Computed values

According to LDA, a (010) slab of orthorhombic platinum monosilicide (5.4-Å-thick slab) has an average nearest-neighbor distance of 2.369 Å, a slab thickness d between the centres of the outermost atoms of 3.502 Å and a min. internuclear distance of 2.352 Å.

According to PBEsol, the (001) surface of Ni2Cu3 [C2/m] (15.9 Å film) has an average nearest-neighbor distance of 2.433 Å, a slab thickness d between the centres of the outermost atoms of 14.66 Å and a min. internuclear distance of 2.391 Å.

At the PBE level, a (010) slab of monoclinic Pt2GeSi [P2_1/m, no. 11] (7.4-Å-thick slab) shows an average nearest-neighbor distance of 2.421 Å, a slab thickness d between the centres of the outermost atoms of 5.948 Å and a min. internuclear distance of 2.374 Å.

At the PBEsol level, the (110) surface of Fe2RhCo [Fm-3m] (8.2 Å film) shows an average nearest-neighbor distance of 2.453 Å, a slab thickness d between the centres of the outermost atoms of 6.255 Å and a min. internuclear distance of 2.380 Å.

According to r²SCAN, a (100) slab of tetragonal tungstic oxide [P4/ncc, no. 130] (13.1-Å-thick slab) has an average nearest-neighbor distance of 1.787 Å, a slab thickness d between the centres of the outermost atoms of 13.12 Å and a min. internuclear distance of 1.696 Å.

At the PBE level, a (11-20)-oriented slab of lanthanum lutetium oxide (LaLuO3) (thickness ≈ 8 Å, indices referred to the ordered cell, Al substituted for the outermost La) shows an average nearest-neighbor distance of 1.958 Å, an out-of-plane distance between the outermost atoms of 6.600 Å and a separation between a replacement atom and the closest atom in the rest of the thin film of 1.766 Å.

According to PBE, a (010) slab of monoclinic In5GaAs6 [Cm, no. 8] (13.0-Å-thick slab) has an average nearest-neighbor distance of 2.599 Å, a slab thickness d between the centres of the outermost atoms of 11.49 Å and a min. internuclear distance of 2.497 Å.

At the PBEsol level, the (100) surface of Ti2Mo2CN [Imm2] (6.3 Å film) shows an average nearest-neighbor distance of 2.014 Å, a slab thickness d between the centres of the outermost atoms of 4.507 Å and a min. internuclear distance of 1.949 Å.

At the PBEsol level, a (10-10) slab of InGaO3 II (11.5-Å-thick slab) shows an average nearest-neighbor distance of 1.969 Å, a slab thickness d between the centres of the outermost atoms of 10.76 Å and a min. internuclear distance of 1.826 Å.

At the PBEsol level, the (110) surface of zinc-blende GaSb [F-43m] (10.8 Å film) shows an average nearest-neighbor distance of 2.635 Å, a slab thickness d between the centres of the outermost atoms of 9.167 Å and a min. internuclear distance of 2.617 Å.

At the PBEsol level, the (010) surface of Ge2BiSbTe5 [Cm] (9.1 Å film) shows an average nearest-neighbor distance of 2.800 Å, a slab thickness d between the centres of the outermost atoms of 6.518 Å and a min. internuclear distance of 2.702 Å.

At the LDA level, a (11-20) slab of rhombohedral InGaAsSb [R3m, no. 160] (8.5-Å-thick slab) shows an average nearest-neighbor distance of 2.541 Å, a slab thickness d between the centres of the outermost atoms of 7.571 Å and a min. internuclear distance of 2.450 Å.

At the PBEsol level, a (0001)-oriented slab of tellurium (Te) (ca. 8 Å thick, outermost tellurium exchanged for selenium) (remark: doubtful) shows an average nearest-neighbor distance of 2.523 Å and a separation between a replacement atom and the closest atom in the rest of the thin film of 2.523 Å.

According to LDA, a (001) slab of tetragonal AuZr2 [I4/mmm, no. 139] (5.7-Å-thick slab) has an average nearest-neighbor distance of 2.883 Å, a slab thickness d between the centres of the outermost atoms of 3.491 Å and a min. internuclear distance of 2.883 Å.

At the PBE level, a (110) slab of tetragonal MnNiAl2 [P4/mmm, no. 123] (4.0-Å-thick slab) shows an average nearest-neighbor distance of 2.493 Å, a slab thickness d between the centres of the outermost atoms of 2.099 Å and a min. internuclear distance of 2.445 Å.

According to PBEsol, the (100) surface of GaAl5 [C2/m] (6.0 Å film) has an average nearest-neighbor distance of 2.799 Å, a slab thickness d between the centres of the outermost atoms of 4.205 Å and a min. internuclear distance of 2.795 Å.

At the PBEsol level, a (100) slab of monoclinic WMoIn2As2 [C2/m, no. 12] (9.3-Å-thick slab) shows an average nearest-neighbor distance of 2.661 Å, a slab thickness d between the centres of the outermost atoms of 10.37 Å and a min. internuclear distance of 2.579 Å.

At the PBEsol level, a (10-10) slab of trigonal Au2CuSn3 [P-3m1, no. 164] (3.7-Å-thick slab) shows an average nearest-neighbor distance of 2.647 Å, a slab thickness d between the centres of the outermost atoms of 2.140 Å and a min. internuclear distance of 2.590 Å.

According to PBEsol, a (100) slab of tetragonal SrCu2Sb2 [P4/nmm, no. 129] (4.5-Å-thick slab) has an average nearest-neighbor distance of 2.656 Å, a slab thickness d between the centres of the outermost atoms of 2.919 Å and a min. internuclear distance of 2.544 Å.

According to PBE, a (110) slab of chalcopyrite copper aluminum sulfide [I-42d, no. 122] (7.5-Å-thick slab) has an average nearest-neighbor distance of 2.240 Å, a slab thickness d between the centres of the outermost atoms of 6.399 Å and a min. internuclear distance of 2.174 Å.

At the PBE level, a (100) slab of orthorhombic PdNiB [Pmn2_1, no. 31] (7.7-Å-thick slab) shows an average nearest-neighbor distance of 1.989 Å, a slab thickness d between the centres of the outermost atoms of 6.231 Å and a min. internuclear distance of 1.930 Å.

According to PBE, a (11-20) slab of rhombohedral TiVC2 [R-3m, no. 166] (4.5-Å-thick slab) has an average nearest-neighbor distance of 2.033 Å, a slab thickness d between the centres of the outermost atoms of 3.064 Å and a min. internuclear distance of 1.991 Å.

At the PBE+D3(BJ) level, a 2D sheet of rhombohedral TlGaSeTe [R3m, no. 160] (2-layer-thick film) shows an average nearest-neighbor distance of 2.662 Å, an out-of-plane distance between the outermost atoms of 13.65 Å and an average interlayer spacing of 8.345 Å.

At the LDA level, a (001) slab of orthorhombic PtSn4 [Ccce, no. 68] (9.6-Å-thick slab) shows an average nearest-neighbor distance of 2.665 Å, a slab thickness d between the centres of the outermost atoms of 8.425 Å and a min. internuclear distance of 2.624 Å.

According to PBE, a (100) slab of tetragonal FeRh2Sb [I4/mmm, no. 139] (6.1-Å-thick slab) has an average nearest-neighbor distance of 2.650 Å, a slab thickness d between the centres of the outermost atoms of 4.524 Å and a min. internuclear distance of 2.606 Å.

According to r²SCAN+rVV10, a sheet of Sc2Ge2S5 [P-3m1] (2 layers) has an average nearest-neighbor distance of 2.589 Å, an out-of-plane distance between the outermost atoms of 27.28 Å and an average interlayer spacing of 15.18 Å.

According to PBEsol, a (111) slab of cubic Cu3Pt [Pm-3m, no. 221] (10.6-Å-thick slab) has an average nearest-neighbor distance of 2.568 Å, a slab thickness d between the centres of the outermost atoms of 8.448 Å and a min. internuclear distance of 2.544 Å.

At the PBE+D3(BJ) level, a 2D sheet of trigonal InGaSSe [P3m1, no. 156] (3-layer-thick film) shows an average nearest-neighbor distance of 2.513 Å, an out-of-plane distance between the outermost atoms of 21.14 Å and an average interlayer spacing of 8.049 Å.

According to LDA, a (101) slab of tetragonal Re2B [I4/mcm, no. 140] (5.2-Å-thick slab) has an average nearest-neighbor distance of 2.228 Å, a slab thickness d between the centres of the outermost atoms of 3.634 Å and a min. internuclear distance of 2.188 Å.

At the PBE level, a (10-10) slab of trigonal Ga3ScAl2N6 [P31m, no. 157] (4.9-Å-thick slab) shows an average nearest-neighbor distance of 1.866 Å, a slab thickness d between the centres of the outermost atoms of 3.450 Å and a min. internuclear distance of 1.801 Å.

At the PBEsol level, a (001) slab of orthorhombic tin monocarbide (SnC) [Pnnm, no. 58] (7.1-Å-thick slab) shows an average nearest-neighbor distance of 1.812 Å, a slab thickness d between the centres of the outermost atoms of 5.950 Å and a min. internuclear distance of 1.314 Å.

At the PBE+D3(BJ) level, a 2D sheet of monoclinic W2HfMoS4Se4 [Pm, no. 6] (1 layer thick) shows an average nearest-neighbor distance of 2.469 Å, an out-of-plane distance between the outermost atoms of 3.456 Å, a lattice parameter a of 3.295 Å and a unit-cell parameter b of 11.49 Å.